Formula	System	Theory	Remark	ΔE relative to wurtzite [meV per formula unit]
gadolinium-doped Al0.75Sc0.25N, hexagonal BN-like polymorph with planarity enforced, 4.17% cation-site doping	fully relaxed, single Al34Sc12Gd2N48 SQS	r2SCAN	not checked against measurements	152.2